First-principles data

| formula | symmetry | experiment | functional | remark | result |
|---|---|---|---|---|---|
| K2CaNb2O7 | No. 139 | - | hybrid DFT (HSE06) | - | calculated minimum direct band gap 3.47 eV; calculated band gap with SOC 2.89 eV |
| MgAlO(PO4) | No. 14 | - | hybrid DFT (HSE06) | - | calculated minimum direct band gap 7.11 eV; calculated band gap with SOC 7.03 eV |
| LiTlSnSe2 | C2/m | - | hybrid DFT (HSE06) | - | calculated minimum direct band gap 1.43 eV; calculated band gap with SOC 0.84 eV; calculated minimum direct band gap with spin-orbit coupling 1.37 eV |
| K2TlSmI6 | No. 146 | - | hybrid DFT (HSE06) | 4f levels left out | calculated minimum direct band gap 3.86 eV; calculated band gap with SOC 3.50 eV; calculated minimum direct band gap with spin-orbit coupling 3.57 eV |
| iron(III) arsenate | No. 74 | - | hybrid DFT (HSE06) | - | calculated minimum direct band gap 3.61 eV |
| Bi3O3(PO4) | No. 12 | - | hybrid DFT (HSE06) | - | calculated minimum direct band gap 3.68 eV; calculated band gap with SOC 3.02 eV; calculated minimum direct band gap with spin-orbit coupling 3.32 eV |
| Ba4RhSbO8 | No. 65 | - | hybrid DFT (HSE06) | - | calculated minimum direct band gap 2.15 eV; calculated band gap with SOC 1.84 eV; calculated minimum direct band gap with spin-orbit coupling 2.11 eV |
| Sr2Cu2NpSe5 | No. 12 | - | r2SCAN+rVV10 | - | calculated minimum direct band gap 0.69 eV; calculated band gap with SOC 0.59 eV |
| K3PdIn2O6 | No. 12 | - | hybrid DFT (HSE06) | - | calculated minimum direct band gap 2.61 eV |
| Ca3Se2S | No. 71 | - | hybrid DFT (HSE06) | - | calculated minimum direct band gap 3.73 eV; calculated band gap with SOC 2.94 eV |
| Nd3EuO4Cl4 | Pmm2 | - | hybrid DFT (HSE06) | 4f levels left out | calculated minimum direct band gap 2.86 eV |
| Mg4GeSi | No. 166 | - | DFT (r2SCAN) | - | calculated minimum direct band gap 1.18 eV |
| C15H18O5S2 | No. 9 | - | r2SCAN+rVV10 | - | calculated minimum direct band gap 3.78 eV |
| MgSnGeO5 | C2/c | - | hybrid DFT (HSE06) | - | calculated minimum direct band gap 3.97 eV; calculated band gap with SOC 3.97 eV; calculated minimum direct band gap with spin-orbit coupling 3.97 eV |
| Ag3BrCl4 | No. 9 | - | r2SCAN+rVV10 | - | calculated minimum direct band gap 0.16 eV |
| disodium molybdate | No. 227 | optical gap 4.57 eV (absorption edge from [F(R)hv]^2 plot, UV-Vis diffuse reflectance) | hybrid DFT (HSE06) | - | calculated minimum direct band gap 6.00 eV; calculated band gap with SOC 5.97 eV |